Compound	Symmetry	Case	Method	Remark	Result
RhAl(110)/O-terminated α-quartz SiO2(0001) coincidence interface with Cu substituted on Al sites	-	substituting on the most compressed Al site, one solute atom per 1.25 nm², matched at 10:6 surface cells, rotated by 0°, SiO2 strained by 0.9% and -1.1%	r²SCAN	not checked against measurements; an idealized interface, with no sites tried inside the SiO2; the partner has distorted	E_seg relative to a substitutional site in bulk RhAl (negative if bound) 3.15 eV
Si dangling bond (backed by three C) with added OH near the interface of nitrided SiO2 on the polar faces of 4H-SiC	-	depth 0.7 Å into 4H-SiC measured from interface 1, the (0001) Si face of 4H-SiC facing nitrided SiO2	HISS	one site in one model; shallow levels aren't counted; a lower structure may be missing; its depth differs with its charge	stable net charge throughout the forbidden gap of the 4H polytype of SiC 0.00 e
Ge(111) with a monolayer of H (one on each outermost Ge atom)	-	etch step (*Ge)Ge(OH)3 + H2O(g) + NH3(g) → *GeH + Ge(OH)4(g) + NH3(g) (H2O breaking the last Ge-Ge back bond, with NH3 as the proton's relay; once the site has reacted with 2 H2O), simulation cell of 1.25 nm²	r2SCAN+rVV10	may include the relief of strain in an etched pit	length of the new germanium–hydrogen bond in the reaction product 1.53 angstrom
transition state of the gas-phase ligand metathesis of SiHCl3 with SiH4 yielding SiH2Cl2 and SiH3Cl	-	along the singlet reaction coordinate	ωB97X-D3(BJ)	-	forming Si–Cl bond length 2.44 angstrom; Mayer bond order of the developing silicon–chlorine bond 0.53
HfSiO4	I41/amd	Mn on Hf's site, net spin 3 μB at charge 0 and 4 μB at charge -1	HISS	such values missed their lab check	photon energy of vertical emission on electron capture at charge 0, if radiative 5.23 eV; optical ionization energy (vertical) for electron detrapping from charge -1 8.04 eV; vertical emission energy for radiative capture of a hole by the defect in charge state -1 0.17 eV; E_abs for hole photoemission to the valence band from q = 0 (vertical) 2.97 eV
Ta2N	P-31m	Be migration by the interstitial mechanism	RPBE on r2SCAN geometries	not checked against measurements	migration energy in the (001) plane 2.24 eV; upper bound on the 3D migration barrier 3.18 eV; dissolution energy of Be at the rate-limiting saddle point (reference: bulk beryllium) 4.43 eV
added hydrogen atom in amorphous Cu60Zr40	-	in one cell, at the highest saddle of the easiest endless path, with nearby atoms Cu 1.70, Zr 2.01, Zr 2.06 Å away	r²SCAN	a learned potential made the glass	imaginary wavenumber of H with the host held fixed, lowest of its three modes 658 cm⁻¹; second-highest of the three vibrational frequencies of H in the frozen host 925 cm⁻¹; highest of the three normal-mode frequencies of hydrogen in a rigid host 1534 cm⁻¹
bare bixbyite Sc2O3(111)	-	ligand transfer O* + SF4 → O-SF3* + F*, which hands F to a top Sc atom (originally bonded to 5 O), 1.67 nm² cell	transition-state theory on rev-vdW-DF2//r2SCAN+rVV10	not checked against measurements; a barrierless path may exist; the ligand ends on another atom	base-10 logarithm of the forward rate constant in s⁻¹ at 150 °C, with the adsorbed state as the initial state 12.0
zircon (ZrSiO4)	-	Li incorporated on the Si sublattice	HSE	-	d_NN(Li–O) at q = 0 1.76 angstrom; off-center displacement of Li (charge state 0) 1.66 angstrom; d_NN(Li–O) at q = -3 1.80 angstrom; off-center displacement of Li (charge state -3) 0.01 angstrom
amorphous 1:3:2 indium-gallium-zinc oxide	-	O atom (bonded to 2 Ga and 1 Zn; 3.56 Å from the defect) at an O vacancy holding one H (charge -1; as H on metal; the missing O was bonded to 2 Ga and 2 Zn; nearest metals Ga at 1.8 Å, Zn at 2.2 Å, Ga at 2.4 Å, Zn at 3.3 Å and Ga at 3.6 Å)	r²SCAN	such values missed their lab check; a learned potential made the glass; metals trap two of the electrons, and in HSE06 such forms are almost never as stable as charge +1	C_Q (e²qQ/h) of ¹⁷O -2.62 MHz; quadrupolar asymmetry parameter η_Q 0.88
otherwise clean Si0.5Ge0.5(001)-(2×1) coherently strained to Si (−2.0% strain)	-	reaction GaCH3* → Ga* + CH3* (decomposition of an adsorbed fragment; the group's CH3 moves to a surface Ge atom that is two bonds from its site) bridging the two atoms of one dimer (Si and Si), A = 2.36 nm² per surface cell	RPBE//r2SCAN+rVV10	r2SCAN+rVV10 missed its lab check on barriers; one random arrangement of the alloy; the surface rearranged as it relaxed	activation energy relative to the initial point of the path 1.02 eV; backward reaction barrier 1.49 eV
a-InZnO (In:Zn = 1:2)	-	metal atom (of those within 4 Å) whose 1s level changes most at an O vacancy (charge +2)	LAK ΔSCF on r2SCAN geometries	not checked against measurements; a learned potential made the glass; without the cell's charged background, about 0.2 eV higher per unit of positive charge; some sites include a lasting rearrangement of the glass	mean shift in Zn 2p core-electron binding energy (ΔCEBE) across 22 sites where the atom is zinc, measured from that element's average in the defect-free film 0.68 eV; minimum Zn 2p core-level shift (CLS) across 22 Zn sites, referenced to the mean Zn binding energy in the defect-free film -0.18 eV; Zn 2p binding energy minus its mean over Zn atoms in the defect-free film, highest of 22 sites where the atom in question is Zn 1.26 eV; average Zn 2p binding energy shift of the 15 Zn atoms coordinated by 3 O, with respect to the Zn average in the defect-free film 0.86 eV; average Zn 2p binding energy shift of the 7 Zn atoms coordinated by 4 O, with respect to the Zn average in the defect-free film 0.29 eV
shorted capacitor of tetragonal (P42/nmc) HfO2 (100) between O-ended IrO2(100) electrodes	-	8 cation planes thick, clamped to the polar phase's lattice, pseudocubic indices, fourfold axis in the plane along the polar phase's long axis, rutile IrO2 strained to fit the film, abrupt single-domain model	RPBE on r2SCAN+rVV10 geometries	not checked against measurements; the electrode is strained by up to 5.1%; the film didn't stay uniform, so its phase and any polarization are only the starting ones; an electrode reconstructed; the reference film became distorted at an interface	E − E_polar for the same capacitor stack 3 meV per formula unit
C on O's site with added H near the interface of amorphous Al2O3 on β-Ga2O3(-201)	-	interface 1, 0.8 Å deep in β-Ga2O3	HSE	one site in one model; not checked against measurements	binding energy (positive if bound) relative to interstitial H 4.3 Å into the β-Ga2O3 (Fermi level at the CBM of β-Ga2O3) 2.55 eV
clean (-111) face of HfO2 in the monoclinic phase	-	Co atom (in C12H10Co2O6; bonded to 5 C and Co, and to O of the surface) of reacted dicobalt hexacarbonyl tert-butylacetylene (rearranged), adsorbate coverage of 0.76 per nm²	r2SCAN+rVV10	other products may be lower	smallest bond length d(Co–C) 1.75 angstrom; largest bonded Co–C distance 2.24 angstrom; length of the Co–Co bond 2.44 angstrom; adsorbate–surface Co–O bond length 1.99 angstrom; height z (z = 0 at the top heavy atom of the adsorbate-free surface) 2.0 angstrom
gas-phase abstraction Rh(acac)(cod) + CH3 → Rh(cyclo[CH2CH2CHCHCH2CHCHCH])(acac) + CH4	-	acac: acetylacetonate, cod: 1,5-cyclooctadiene	ωB97M-V//ωB97X-D3(BJ)	-	Eckart tunneling correction factor for the highest transition state at 100 °C 5.5; Eckart tunneling correction factor for the highest transition state at 200 °C 2.8; Eckart tunneling correction factor for the highest transition state at 300 °C 2; Eckart tunneling correction factor for the highest transition state at 400 °C 1.6
gallium mononitride	-	pair made of Sc incorporated on the Ga sublattice and Li incorporated on the Ga sublattice, spin state with total moment 1 μB for defect charge -1 and 0 μB for defect charge -2	r2SCAN + one-dimensional multiphonon theory with HSE06 coupling	from an extrapolated curve; other routes probably dominate; near or past the s-wave limit, so it only shows fast capture; such values missed their lab check badly, and real capture can be far faster	σ_p (direct multiphonon, 300 K, q = -2) 7.3e-14 cm²
alpha-quartz SiO2	P3221	Ga on Si's site next to Mg on Si's site, in its lowest form at each charge	HSE	the pair may not be bound; the supercell may bias an open shell's anisotropy; depends on the cell's size; its two charges lie on unlike sites or axes; not checked against measurements	defect level E(-1/-2) − E_v, hydrostatic strain with ΔV/V₀ = -1.5% 3.471 eV; defect level E(-1/-2) − E_v, hydrostatic strain with ΔV/V₀ = +1.5% 3.538 eV; Fermi level above E_V at which the stable charge state changes between -1 and -2, with -2% biaxial strain in the (001) plane 3.363 eV; Fermi level above E_V at which the stable charge state changes between -1 and -2, with +2% biaxial strain in the (001) plane 3.653 eV; thermodynamic transition level (-1/-2) relative to the valence band maximum, uniaxial stress along [100] giving -1% strain, energetically preferred orientation 3.486 eV; thermodynamic transition level (-1/-2) relative to the valence band maximum, uniaxial stress along [100] giving +1% strain, energetically preferred orientation 3.535 eV
dissociation of adsorbed MoOCl4 into adsorbed MoCl4 and O on Mo/Si-terminated tetragonal MoSi2(110)	-	-	RPBE//rev-vdW-DF2	this method puts whole depositions too far uphill	reaction energy E_rxn, non-interacting separate adsorbates -0.66 eV
reaction Me-amd* → CH3CNCH3* + CH3N* on Al/Cu-terminated η2-CuAl(001) (axes b < c < a)	-	Me-amd: N,N'-dimethylacetamidinate	harmonic transition-state theory on rev-vdW-DF2	this method missed its lab check on barriers; a much lower path may exist	base-10 logarithm of the forward reaction rate constant in s⁻¹ at 200 °C 0.0; base-10 logarithm of the forward reaction rate constant in s⁻¹ at 300 °C 2.2; base-10 logarithm of the forward reaction rate constant in s⁻¹ at 400 °C 3.8; log10 of the reverse rate coefficient in s⁻¹ per surface site at 300 °C, for unit coverages of the reacting species 4.5
OsAl	Pm-3m	interstitial I, most stable site, I takes a site of Al and pushes that atom out, I next to 8 Os and 7 Al, host Al displaced off the lattice sites, I taken from I2 gas	r2SCAN+rVV10 on rescaled r2SCAN geometries	not checked against measurements; the lowest interstitial has a host atom off its site, which may take a high barrier to reach; the small cell strains the interstitial, raising its energy	E_sol (no ZPE) 10.19 eV; solution energy including r2SCAN zero-point energy 10.22 eV
pristine Pt(111)	-	ordered monolayer of the amine C4H11N (R-NH2 → RNH2*, R = butyl), areal density 4.28 nm⁻², 2-molecule supercell	rev-vdW-DF2	this kind of calculation missed its lab check; such tilts were far too large	average angle between the molecular tails and the surface normal 37.5 deg
bixbyite In2O3	Ia-3	Ir on In's site, charge +3, spin 3/2, on the In site with 6 O at a mean 2.18 Å, about S6 symmetry, nucleus: In with 6 O at 2.16 to 2.24 Å, 5.08 Å from the atom with the most spin, mean of 6 alike	PBEsol on HSE06 geometries	-	NQCC of ¹¹⁵In 153 MHz; spin density integrated over the atom's Voronoi cell 0.000 electrons
V_Si near the HfO2/Si(001) interface	-	1.6 Å into the Si from interface 2, the lower (001) face of Si against HfO2, at a site bonded to 4 Si	r²SCAN	one site in one model; a nearby site is lower; a lower state of another sort isn't counted; the defect moves or rebonds away from this site; includes a wider rearrangement of the stack; not converged with the cell's size; the same calculation in HSE06 missed its lab check	effective correlation energy U_eff at charge state +1 0.86 eV